Calculated properties

With the RPA on formation and cohesion (on r2SCAN's orbitals), we obtain for Zr₅Os₃C in P4/mmm, tetragonal (remark: from hcp Zr) a compound formation energy from RPA total energies of -0.58 eV per atom.
Calculations on MgAs₂O₆ in P3̄1m, trigonal with the RPA on formation and cohesion (on r2SCAN's orbitals) yield a compound formation energy from RPA total energies of -1.90 eV per atom and a RPA cohesive energy of 4.32 eV per atom.
Calculations on rock-salt SrTe in Fm-3m with the RPA on formation and cohesion (on r2SCAN's orbitals) yield a compound formation energy from RPA total energies of -2.02 eV per atom and a RPA cohesive energy of 3.90 eV per atom. Experimentally, SrTe (Fm-3m) has a cohesive energy of 660 kJ/mol (heats of formation).
With the RPA on formation and cohesion (on r2SCAN's orbitals), we obtain for Y₂Zr₂O₇ in P1, triclinic (remark: from hcp Zr) a compound formation energy from RPA total energies of -3.80 eV per atom. As measured, Y2Zr2O7 (Fm-3m) has a formation enthalpy of -985.18 kcal/mol (298 K).
Calculations on InCrF6 in R-3 with the RPA on formation and cohesion (on r2SCAN's orbitals) (remark: from fcc In) yield a compound formation energy from RPA total energies of -2.79 eV per atom.
With the RPA on formation and cohesion (on r2SCAN's orbitals), we obtain for HfSnF₆ in R3̄, rhombohedral (remark: from white Sn) a compound formation energy from RPA total energies of -3.26 eV per atom.
With the RPA on formation and cohesion (on r2SCAN's orbitals), we obtain for B1 SrSe a compound formation energy from RPA total energies of -2.38 eV per atom and a RPA cohesive energy of 4.33 eV per atom. Experimentally, SrSe (Fm-3m) has a formation enthalpy of -95 kcal/mol, or -2.06 eV/atom (NaCl type, 298 K) and a cohesive energy of 776 kJ/mol (heats of formation).
With the RPA on formation and cohesion (on r2SCAN's orbitals), we obtain for ZrTe in I41md (remark: from hcp Zr) a compound formation energy from RPA total energies of -1.05 eV per atom.
With the RPA on formation and cohesion (on r2SCAN's orbitals), we obtain for Ruddlesden–Popper Sr₃Ti₂O₇ in I4/mmm, tetragonal (remark: from hcp Ti) a compound formation energy from RPA total energies of -3.36 eV per atom.
Calculations on Ba₂Pd₃Ge in R3̄m, rhombohedral with the RPA on formation and cohesion (on r2SCAN's orbitals) yield a compound formation energy from RPA total energies of -0.59 eV per atom and a RPA cohesive energy of 3.62 eV per atom.
Calculations on Rh2BeAl in P4/mmm with the RPA on formation and cohesion (on r2SCAN's orbitals) yield a compound formation energy from RPA total energies of -0.89 eV per atom and a RPA cohesive energy of 5.32 eV per atom.
With the RPA on formation and cohesion (on r2SCAN's orbitals), we obtain for γ-Be₂(BO₃)F a compound formation energy from RPA total energies of -3.05 eV per atom and a RPA cohesive energy of 5.92 eV per atom.
With the RPA on formation and cohesion (on r2SCAN's orbitals), we obtain for anti-K2NiF4-type Ca₄As₂O a compound formation energy from RPA total energies of -1.88 eV per atom and a RPA cohesive energy of 3.93 eV per atom.
With the RPA on formation and cohesion (on r2SCAN's orbitals), we obtain for CaIrAl2 in Cmcm a compound formation energy from RPA total energies of -0.69 eV per atom and a RPA cohesive energy of 4.50 eV per atom.
Calculations on AlAsO4 in I-4 with the RPA on formation and cohesion (on r2SCAN's orbitals) yield a compound formation energy from RPA total energies of -2.27 eV per atom and a RPA cohesive energy of 4.92 eV per atom. When AlAsO4 (P3121) is measured, the formation enthalpy is -1431.1 kJ/mol (298.15 K).
With the RPA on formation and cohesion (on r2SCAN's orbitals), we obtain for LuB3O6 in Ibam a compound formation energy from RPA total energies of -2.95 eV per atom and a RPA cohesive energy of 6.51 eV per atom.